Computed values

* MnP-type molybdenum monoarsenide: r2SCAN meta-GGA elastic shear modulus 87 GPa, tensile modulus 224 GPa
* AlTiN₂ in P4/mmm: r2SCAN meta-GGA elastic shear modulus 203 GPa, tensile modulus 490 GPa; vs experiment: Ti0.5Al0.5N (alloy): Young's modulus 450 GPa (film, sputtered coating, approximate value, residual stress -1.5 GPa)
* Ti₆Ga₂C in P3̄m1: r2SCAN meta-GGA elastic shear modulus 75 GPa, tensile modulus 188 GPa
* Bi4Si3O12 in I-43d: r²SCAN+rVV10 elastic shear modulus 58 GPa, tensile modulus 137 GPa